DFT results

According to DFT (r2SCAN), interstitial Cr in Si (net spin 5 μB at charge +1 and 4 μB at charge 0) (remark: such values missed their lab check) has a Franck–Condon relaxation energy in charge state +1 after a vertical transition from charge state 0 of 0.03 eV, a Huang–Rhys factor on the q = +1 potential energy surface, starting from the q = 0 structure of 1.2, an effective mode energy in charge state +1, one-dimensional +1/0 configuration coordinate of 28 meV, a Franck–Condon relaxation energy in charge state 0 after a vertical transition from charge state +1 of 0.03 eV, a Huang–Rhys factor on the q = 0 potential energy surface, starting from the q = +1 structure of 1.0 and an effective mode energy in charge state 0, one-dimensional +1/0 configuration coordinate of 25 meV.
At the hybrid DFT (HSE06) level, Hf-site P in baddeleyite-type HfO2 (net spin 0 μB at charge +1 and 1 μB at charge 0, in a metastable form at charge +1) (remark: one charge is never the lowest (negative U); such values missed their lab check) shows a Franck–Condon relaxation energy in charge state +1 after a vertical transition from charge state 0 of 2.74 eV.
According to HISS, a silicon divacancy in zinc-blende SiGe (F-43m) (an ordered alloy, net spin 1 μB at charge +1 and 0 μB at charge 0) (remark: the same atoms are lower as another defect; it has rearranged away from the named sites; the spin is unsure; may be a broken-symmetry spin state; such values missed their lab check) has a Franck–Condon relaxation energy in charge state +1 after a vertical transition from charge state 0 of 0.13 eV, a Huang–Rhys factor on the q = +1 potential energy surface, starting from the q = 0 structure of 10, an effective mode energy in charge state +1, one-dimensional +1/0 configuration coordinate of 13 meV, a Franck–Condon relaxation energy in charge state 0 after a vertical transition from charge state +1 of 0.17 eV, a Huang–Rhys factor on the q = 0 potential energy surface, starting from the q = +1 structure of 12 and an effective mode energy in charge state 0, one-dimensional +1/0 configuration coordinate of 14 meV.
According to hybrid DFT (HSE06), N-site O in beta-Si3N4 (P6_3/m) (on the N site with 3 Si neighbours at a mean 1.74 Å, net spin 1 μB at charge -2 and 0 μB at charge -3, in a metastable form at charge -2) (remark: it has rearranged away from the named sites; one charge is never the lowest (negative U); such values missed their lab check) has a Franck–Condon relaxation energy in charge state -2 after a vertical transition from charge state -3 of 0.93 eV, a Huang–Rhys factor on the q = -2 potential energy surface, starting from the q = -3 structure of 15, an effective mode energy in charge state -2, one-dimensional -2/-3 configuration coordinate of 54 meV, a Franck–Condon relaxation energy in charge state -3 after a vertical transition from charge state -2 of 0.95 eV, a Huang–Rhys factor on the q = -3 potential energy surface, starting from the q = -2 structure of 14 and an effective mode energy in charge state -3, one-dimensional -2/-3 configuration coordinate of 58 meV.
According to HISS, Al-site Fe in corundum (Al2O3) (net spin 2 μB at charge +1 and 3 μB at charge 0, in a metastable form at charge 0) (remark: a lower electronic state was found; such values missed their lab check) has a Franck–Condon relaxation energy in charge state +1 after a vertical transition from charge state 0 of 1.31 eV, a Huang–Rhys factor on the q = +1 potential energy surface, starting from the q = 0 structure of 17, an effective mode energy in charge state +1, one-dimensional +1/0 configuration coordinate of 67 meV, a Franck–Condon relaxation energy in charge state 0 after a vertical transition from charge state +1 of 1.55 eV, a Huang–Rhys factor on the q = 0 potential energy surface, starting from the q = +1 structure of 20 and an effective mode energy in charge state 0, one-dimensional +1/0 configuration coordinate of 69 meV.
At the HISS level, a carbon divacancy in 4H-SiC (P6_3mc) (on the quasi-cubic site of C and the quasi-cubic site of C, net spin 0 μB at charge 0 and 1 μB at charge -1) (remark: such values missed their lab check) shows a Franck–Condon relaxation energy in charge state 0 after a vertical transition from charge state -1 of 0.55 eV, a Huang–Rhys factor on the q = 0 potential energy surface, starting from the q = -1 structure of 13, an effective mode energy in charge state 0, one-dimensional 0/-1 configuration coordinate of 37 meV, a Franck–Condon relaxation energy in charge state -1 after a vertical transition from charge state 0 of 0.49 eV, a Huang–Rhys factor on the q = -1 potential energy surface, starting from the q = 0 structure of 12 and an effective mode energy in charge state -1, one-dimensional 0/-1 configuration coordinate of 36 meV.
According to hybrid DFT (HSE06), Pd on Si's site in alpha-quartz SiO2 (P3221) (net spin 1 μB at charge +1 and 2 μB at charge 0) (remark: the spin is unsure; a lower state was found; such values missed their lab check) has a Franck–Condon relaxation energy in charge state +1 after a vertical transition from charge state 0 of 0.90 eV, a Huang–Rhys factor on the q = +1 potential energy surface, starting from the q = 0 structure of 30, an effective mode energy in charge state +1, one-dimensional +1/0 configuration coordinate of 21 meV, a Franck–Condon relaxation energy in charge state 0 after a vertical transition from charge state +1 of 1.16 eV, a Huang–Rhys factor on the q = 0 potential energy surface, starting from the q = +1 structure of 33 and an effective mode energy in charge state 0, one-dimensional +1/0 configuration coordinate of 28 meV.
According to HISS, a substitutional Cu atom in cubic diamond (C) (net spin 2 μB at charge +1 and 3 μB at charge 0) (remark: the spin is unsure; such values missed their lab check) has a Franck–Condon relaxation energy in charge state +1 after a vertical transition from charge state 0 of 0.19 eV, a Huang–Rhys factor on the q = +1 potential energy surface, starting from the q = 0 structure of 4.4, an effective mode energy in charge state +1, one-dimensional +1/0 configuration coordinate of 44 meV, a Franck–Condon relaxation energy in charge state 0 after a vertical transition from charge state +1 of 0.19 eV, a Huang–Rhys factor on the q = 0 potential energy surface, starting from the q = +1 structure of 4.3 and an effective mode energy in charge state 0, one-dimensional +1/0 configuration coordinate of 44 meV.
According to DFT (r2SCAN), S on O's site in InGaZnO4 (P2/m) (with its cations ordered, on the O site with 1 Ga + 3 In neighbours at a mean 2.15 Å, net spin 1 μB at charge +5 and 0 μB at charge +4, in a metastable form at charge +4) (remark: it has rearranged away from the named sites; one charge is never the lowest (negative U); an unsure charge correction; one charge would lose its carrier to a band; from an extrapolated curve; such values missed their lab check) has a Franck–Condon relaxation energy in charge state +5 after a vertical transition from charge state +4 of 0.97 eV and a Huang–Rhys factor on the q = +5 potential energy surface, starting from the q = +4 structure of 28.
At the hybrid DFT (HSE06) level, interstitial Ir in GaAs (net spin 1 μB at charge +2 and 2 μB at charge +1) (remark: the spin is unsure; such values missed their lab check) shows a Franck–Condon relaxation energy in charge state +2 after a vertical transition from charge state +1 of 0.11 eV, a Huang–Rhys factor on the q = +2 potential energy surface, starting from the q = +1 structure of 7.4, an effective mode energy in charge state +2, one-dimensional +2/+1 configuration coordinate of 13 meV, a Franck–Condon relaxation energy in charge state +1 after a vertical transition from charge state +2 of 0.11 eV, a Huang–Rhys factor on the q = +1 potential energy surface, starting from the q = +2 structure of 7.6 and an effective mode energy in charge state +1, one-dimensional +2/+1 configuration coordinate of 14 meV.
At the DFT (r2SCAN) level, Ga-site Si adjacent to Ga-site Cd in GaN (net spin 1 μB at charge +1 and 0 μB at charge 0) (remark: one charge would lose its carrier to a band; depends on the cell's size; such values missed their lab check) shows a Franck–Condon relaxation energy in charge state +1 after a vertical transition from charge state 0 of 0.18 eV, a Huang–Rhys factor on the q = +1 potential energy surface, starting from the q = 0 structure of 2.8, an effective mode energy in charge state +1, one-dimensional +1/0 configuration coordinate of 29 meV, a Franck–Condon relaxation energy in charge state 0 after a vertical transition from charge state +1 of 0.20 eV, a Huang–Rhys factor on the q = 0 potential energy surface, starting from the q = +1 structure of 3.1 and an effective mode energy in charge state 0, one-dimensional +1/0 configuration coordinate of 39 meV.
At the DFT (r2SCAN) level, Ga-site Zn adjacent to P-site O in GaP (net spin 0 μB at charge 0 and 1 μB at charge -1) (remark: one charge is never the lowest (negative U); such values missed their lab check) shows a Franck–Condon relaxation energy in charge state 0 after a vertical transition from charge state -1 of 0.66 eV and a Franck–Condon relaxation energy in charge state -1 after a vertical transition from charge state 0 of 0.10 eV.